Calculated properties

amorphous In-Zn oxide (In:Zn = 1:2), O atom (of a hydroxyl; neighbours Zn at 2.05 Å (which has 4 O), Zn at 2.12 Å (4 O), In at 2.25 Å (6 O); H at 0.971 Å; 0.97 Å from the defect) at interstitial H (charge +1; as a hydroxyl; nearest metals Zn at 2.4 Å, Zn at 2.5 Å, In at 2.7 Å, In at 2.7 Å and Zn at 3.0 Å), 1 eV broadening, energy scale calibrated to ZnO's measured peak; r²SCAN with half a core hole (remark: not checked against measurements; a learned potential made the glass); peak cross-section of the O K-edge absorption (1st of 2 peaks): 1.41 Mb; peak cross-section of the O K-edge absorption (2nd of 2 peaks): 1.05 Mb
V_O + H near the interface of a-HfO2 on a-InGaZnO4, z = 2.0 Å into amorphous InGaZnO4, with z = 0 at interface 2; HSE06 hybrid DFT (remark: one site in one model; a nearby site is lower; a lower state of another sort isn't counted; a lower structure may be missing; the passivant doesn't stay bonded at the defect; includes a wider rearrangement of the stack; its depth differs with its charge; not checked against measurements); binding energy (positive if bound) relative to a free H atom (Fermi level at the VBM of amorphous InGaZnO4): 5.37 eV; binding energy (positive if bound) relative to a free H atom (Fermi level at mid-gap of amorphous InGaZnO4): 4.06 eV; binding energy (positive if bound) relative to a free H atom (Fermi level at the CBM of amorphous InGaZnO4): 2.75 eV
the reaction Cu(acac)2(g) + 3/2 O2(g) → Cu(s) + 2 CH3C(O)CHO(g) + 2 CH2CO(g) + H2O(g), acac: acetylacetonate; r²SCAN+rVV10//rev-vdW-DF2 (remark: this method missed its lab check, putting depositions too far uphill); electronic reaction energy: -0.74 eV; reaction free energy with each gas at 1 bar (200 °C): -3.27 eV; reaction free energy with each gas at 1 bar (300 °C): -3.73 eV; reaction free energy with each gas at 1 bar (400 °C): -4.19 eV
ordered Hf0.5Zr0.5O2 (Pc), (H_i + Al_Zr) complex, overall spin moment 1 μB when the defect charge is -1, 0 μB when it is -2, metastable arrangement when it is -2; HSE06 hybrid DFT (remark: one charge is never the lowest (negative U); such values missed their lab check); relaxation energy (charge -1, from the geometry of charge -2): 0.93 eV; Huang Rhys factor (charge -1, from the geometry of charge -2): 27; effective phonon energy (charge -1, along the -1/-2 configuration coordinate): 27 meV; effective phonon energy (charge -2, along the -1/-2 configuration coordinate): 30 meV